DFT results

| Formula | Space group | System | Functional | Remark | Result |
|---|---|---|---|---|---|
| Si(110), with one F on each top Si atom | - | etch step (*Si)SiF3 + F(g) → *Si• + SiF4(g) (F• breaking the last Si-Si back bond; once the site has reacted with 2 F2), 1.25 nm² cell | r²SCAN+rVV10 | this method missed its lab check on barriers; no saddle was found; semilocal DFT tends to lower or remove radicals' barriers | activation energy from the initial state 0.00 eV; overall energy barrier, desorption included (largest energy rise from any state to any later state) 0.37 eV |
| (101̄0) LaCl₃ surface | - | reaction La(py)* + pyridine(g) → La(py)2* (py = pyridine) at a top La atom (originally bonded to 8 Cl), 1.96 nm² supercell | ωB97M-V//r²SCAN+rVV10 | not checked against measurements; a state may be metastable | ligand-uptake reaction energy -0.53 eV |
| host Al-O bond close to the interface of an amorphous Al₂O₃ film on amorphous InGaZnO₄ | - | 0.3 Å into the amorphous InGaZnO4 from interface 1, total charge 0, reaction: among the atoms of Al-O + HF, a step that breaks In-O, In-O, In-O, In-O, In-O, O-Al and O-H and forms In-F, In-O, In-O, In-O, In-O, O-Al and O-H | r2SCAN | one path at one site in one model; may include a change elsewhere in the stack; not checked against measurements | reaction energy, ΔE 0.23 eV |
| methylated amorphous SiO2 (a model of SiOCH), with 2.8 Si-CH3 and 1.4 OH per nm² | - | (dimethylamino)dimethyl(3,3,3-trifluoropropyl)silane adsorbed, 1.45 nm² cell | r²SCAN+rVV10 | one patch of a glass that a learned potential made; the slab may have a lower form | supercell dipole moment change due to adsorption, positive when the positive end points to the vacuum 0.49 e Å; adsorption-energy ZPE correction 0.04 eV; molar entropy of adsorption (harmonic) at 250 °C and 1 bar -208 J/(mol K) |
| wurtzite ZnO | P6₃mc | vacancy–silicon complex (v_Zn–Si_Zn), charge +2, spin 1, about Cs symmetry, nucleus: Si with 4 O at 1.62 to 1.68 Å, part of the defect, 4.85 Å from the atom with the most spin | HSE06 | - | atomic spin population (Voronoi partitioning) 0.000 electrons |
| the reaction CCHCHCCHC* → CHCCHCHC* + C* on Rh(111) | - | - | harmonic transition-state theory on r²SCAN+rVV10//rev-vdW-DF2 | the same calculation in rev-vdW-DF2 missed its lab check on barriers; the slab's lower magnetic state isn't used | log10 of the rate constant of the forward reaction in s⁻¹ at 200 °C -1.3; log10 of the rate constant of the forward reaction in s⁻¹ at 300 °C 1.3; log10 of the rate constant of the forward reaction in s⁻¹ at 400 °C 3.1; common logarithm of the rate constant of the back reaction in s⁻¹ per site, at 300 °C and unit coverages 2.2 |
| Ru(0001) with a quarter monolayer of atomic oxygen adsorbed at hcp hollows in a (2×2) arrangement | - | Si atom (in C2H6ClSi; bonded to 2 C and Cl, and to O of the surface) of reacted SiMe2Cl2 (split into C2H6ClSi (on O and Ru) and Cl (on Ru)), adsorption density 0.99 nm⁻² | PBEsol ΔSCF on r²SCAN+rVV10 geometries | its lab check passed, but had no case like this; other products may be lower | BE(Si 2p3/2) relative to the Fermi edge with single-line experimental calibration 101.24 eV |
| gaseous SnH2Et2 | - | name: diethyldihydridotin | ωB97X-D3(BJ) | - | center–ligand internuclear distance R(Sn–H) 1.713 Å; center–ligand internuclear distance R(Sn–C) 2.138 Å; carbon–tin–carbon angle 108 °; smallest carbon–tin–hydrogen angle 110 °; largest C–Sn–H bond angle 111 °; hydrogen–tin–hydrogen angle 109 ° |
| NbAs | I41md | free-standing 1.02 nm diameter [100] nanowire, 16 atoms per repeat, as Nb8As8 | PBEsol on rescaled r²SCAN geometries | partly reconstructed from the ideal cut | density of states at the Fermi level 0.600 states/(eV atom) |
| Cu | Fm-3m | V on Cu's site at the intrinsic stacking fault on (111) | r2SCAN | - | local magnetic moment on V in the site adjacent to the fault plane 2.08 Bohr magnetons; magnetic moment of the vanadium atom at a site remote from the fault plane 2.01 Bohr magnetons |
| outward hopping of O atoms at the Al₃Sc(111) surface with Al/Sc termination | - | 10.3 at./nm² of adsorbed O (9 per simulation cell), weakest-bound atom migrating from the deeper (2.15–4.3 Å) to the shallower (≤ 2.15 Å) subsurface region, most stable site in each, others as surface spectators | r²SCAN+rVV10 on rescaled rev-vdW-DF2 geometries | not checked against measurements; the layer reconstructs the surface, and other reconstructions may be lower; a lower minimum on the inner side makes the barrier from there higher | energy barrier for the entire pathway, neglecting zero-point vibrational energy 0.41 eV |
| substitutional Zr at the Ni site of the Σ5 (310)[001] symmetric tilt grain boundary in CsCl-type NiAl | - | A = 0.78 nm² per solute | PBEsol | not checked against measurements | min E_seg vs. substitutional solute in bulk NiAl (E_seg < 0: segregation favored) -2.46 eV |
| carbon-doped oxide (SiCOH) with two CH3 for every three Si (amorphous Si₂₇C₁₈O₄₅H₅₄ model) | - | reaction Si-CH3 + HBr → Si-Br + CH4 of one molecule with one Si-CH3 bond, one typical bond, r = 1.85 Å, θ(Si–C–X) = 108°/112°/113°, nearest neighbors of attacked Si: 3 O and 1 C, of leaving C: 3 H and 1 Si | PBE0-D3(BJ) on r²SCAN+rVV10 geometries | the glass is a bond-switching model; a higher saddle may lie on the way | computed electronic gap of the cell at k = 0 in the transition state (TS) 5.31 eV |
| gas-phase dissociation NbF4(NHMe) → NbF3(NHMe) + F | - | - | B2GP-PLYP-D3(BJ)//ωB97X-D3(BJ) | not checked against measurements | BDE at 0 K 5.42 eV |
| the gas-phase dissociative electron attachment e⁻ + VCl3(SH) → VCl2(SH)⁻ + Cl | - | - | B2GP-PLYP-D3(BJ)//ωB97X-D3(BJ) | not checked against measurements | 0 K thermochemical threshold energy 0.92 eV |
| gas-phase ion-pair formation e⁻ + Ru(CO)(CNMe) → Ru(CNMe)⁻ + CO⁺ + e⁻ | - | CNMe: methyl isocyanide | ωB97M-V//ωB97X-D3(BJ) | not checked against measurements; a ground state's spin is unsure | 0 K thermochemical threshold energy 15.23 eV |
| surface-fluorinated rutile TiO₂(110) with F coverages of 5.2 nm⁻² (terminal) and 5.2 nm⁻² (bridging) | - | etch step *TiF2 + HF(g) → *TiF2-F + H (on 1 O) (HF splitting its H-F bond), site with one Ti having initial d(Ti–O) = 1.86, 1.90, 1.90, 2.02 Å and d(Ti–F) = 1.97, 1.97 Å, cell area 1.15 nm² | rev-vdW-DF2//r²SCAN+rVV10 | not checked against measurements; sensitive to the slab's thickness; the surface is metastable, as it has a lower form | activation energy from the adsorbed state 1.18 eV; E_TS relative to the separated reactants 0.98 eV; reverse barrier 0.38 eV; overall barrier height, max(E_j − E_i) for state j after state i 1.18 eV |
| delta-TiN | - | titanium-site rhodium (Rh_Ti) | PBEsol | not checked against measurements | one third of the trace of the isotropic elastic dipole tensor, Tr(P)/3 (positive if the defect expands the lattice) 3.2 eV |
| a-InGaZnO₄ with a surface OH coverage of 6.9 per nm² | - | reaction [C4H9S]* + HfCl4 → Cl* + [C4H9S]HfCl3 at a full inhibitor layer of butanethiol (bound by BuSH + OH* → C4H9S* + H2O; 5.2 per nm²), less one molecule per cell,, surface cell area 1.16 nm², p = 10 Pa | transition-state theory on optB88-vdW//r²SCAN+rVV10 | not checked against measurements; from a constrained structure, not a true saddle; one patch of a glass that a learned potential made; the products lie above the transition state; the slab has a lower form; the top may be a constrained point on the way into the layer; with estimated vibrations | lg(k/s⁻¹) for the reaction starting from the adsorbed state, 250 °C 7.1 |
| bare (100)-oriented germanium surface with asymmetric dimers in a primitive (2×2) pattern | - | surface Ge atom (bonded to 4 Ge, and to Hf of the adsorbate; 1.7 Å below the adsorbate-free surface's top heavy atom) beside the adsorbed product of the step HfCl4 → HfCl3* + Cl*, adsorption density 0.78 nm⁻² | r²SCAN on r²SCAN+rVV10 geometries | the product may have lower forms | ground-state q_Bader(Ge) -0.29 e; net Bader charge of the core-ionized germanium atom, core-hole charge included -0.57 e |
| Si₂N₂O | Cmc2₁ | hydrogen–vacancy complex (Hᵢ–v_Si), charge -2, spin 1/2, about C1 symmetry, nucleus: Si with 1 O at 1.63 Å and 3 N at 1.70 to 1.75 Å, 1.7 Å from the atom with the most spin | HSE06 | - | atomic spin population (Voronoi partitioning) 0.016 electrons; integrated s spin density inside the atomic PAW sphere -0.003 electrons; local p-channel spin population (PAW-sphere projection) -0.003 electrons; atomic d spin population ρ_d (PAW sphere) 0.012 electrons |
| amorphous indium-gallium oxide (1:1 In:Ga) | - | O atom (bonded to 3 In and 1 Ga at 2.11 to 2.20 Å), quenched sample no. 2, free of defects | HSE06 on r²SCAN geometries | such values missed their lab check; a learned potential made the glass | ¹⁷O quadrupole coupling C_Q (eQV_zz/h) -2.68 MHz |
| amorphous indium-zinc oxide (1:2 In:Zn) | - | O atom (neighbours Zn at 1.99 Å (which has 4 O), In at 2.14 Å (6 O), In at 2.17 Å (6 O), In at 2.17 Å (5 O)), quenched sample no. 1, free of defects | LAK ΔSCF on r²SCAN geometries | not checked against measurements; a learned potential made the glass | ΔBE(O 1s) relative to the O mean in the defect-free film 0.25 eV |
| gaseous SnCl2I | - | name: dichloroiodotin | CCSD(T)//ωB97X-D3(BJ) | not checked against measurements | vertical IE 8.98 eV; adiabatic IE 8.24 eV; EA_adiab 4.04 eV |
| a-Al₂O₃ with a surface OH coverage of 7.2 per nm² | - | reaction O-H* + MoCl5 → O-MoCl4* + HCl at a full inhibitor layer of ethanol (bound by EtOH + OH* → C2H5O* + H2O; 5.4 per nm²), less one molecule per cell,, surface cell area 1.11 nm², p = 10 Pa | transition-state theory on optB88-vdW//r²SCAN+rVV10 | not checked against measurements; from a constrained structure, not a true saddle; one patch of a glass that a learned potential made; the slab has a lower form; with estimated vibrations | lg(k/s⁻¹) for the reaction starting from the adsorbed state, 400 °C -0.5 |
| HF adsorbed on Al/Rh-terminated RhAl(110) | - | - | detailed balance with unit sticking on RPBE//rev-vdW-DF2 | the same calculation in rev-vdW-DF2 missed its lab check on binding energies | log10 of the rate constant for desorption in s⁻¹ at 200 °C 12.9; log10 of the rate constant for desorption in s⁻¹ at 300 °C 12.9; log10 of the rate constant for desorption in s⁻¹ at 400 °C 13.0 |
| interstitial O near the interface of amorphous Al2O3 on bixbyite In2O3(001) | - | 1.9 Å into the amorphous Al2O3 from interface 2, bonded to 2 Al + 1 In at charge +2, bonded to 4 Al at charge -2 | HSE06 | one site in one model; the defect moves or rebonds away from this site; its depth differs with its charge | net spin moment of the cell at charge -1 1 Bohr magnetons; shortest bond length of the O atom, to Al, charge state -1 1.8 Å; atomic charge of O in the intrinsic atomic orbital basis, charge state -1 -0.88 e; highest Hirshfeld atomic spin density, on O, q = -1 0.79 Bohr magnetons |
| OH-terminated a-WO₃ (4.1 OH/nm²) as a model for tungsten native oxide | - | reaction O-H* + MoO2Cl2 → O-MoO2Cl* + HCl at a full inhibitor layer of acetic acid (bound by AcOH + OH* → C2H3O2* + H2O; 3.4 per nm²), less one molecule per cell,, surface cell area 1.46 nm² | HSE06-D3(BJ)//r²SCAN+rVV10 | not checked against measurements; a structure isn't fully relaxed; one patch of a glass that a learned potential made | E(separated products) − E(separated reactants) -0.03 eV |
| oxidation of the Ge–Si bond in the SiGe cluster model GeH(GeH₃)(SiH₃)-SiH₃ by HO₂⁻ in water | - | 3 additional explicit water molecules, 1 M etchant, stepwise oxidation | ωB97M-V/C-PCM//B3LYP-D4 | this method missed its lab check; no saddle was found, so a constrained structure stands in for it | G_rel(TS2) at 25 °C (Ge–Si bond rupture, isolated reactants = 0) -2.7 kJ mol⁻¹ |
| wurtzite AlN alloyed with Sc at 33.3% of the cation sites | - | (0001) film, +2% epitaxial strain, one Al₃₂Sc₁₆N₄₈ SQS supercell | LDA | not checked against measurements | piezoelectrically stiffened longitudinal sound velocity along the c axis 8.27 km/s |
| Pd adatom on a free-standing 1T-ZrS₂ monolayer with a nearest-neighbour S divacancy across the layer, one vacancy in the top and one in the bottom face | - | - | RPBE on r²SCAN+rVV10 geometries | not checked against measurements; the empty opening is metastable | activation energy for penetration of the sheet from the site where it lands 1.19 eV |
| an antiparallel bilayer of SnSe2 in AbC AcB stacking | - | at +4% biaxial strain, sites lettered from the bottom, anions in capitals | rev-vdW-DF2 | not checked against measurements | E_VBM − E_vac (top side) -6.126 eV; conduction-band minimum (CBM) measured from the upper-surface vacuum level -5.670 eV |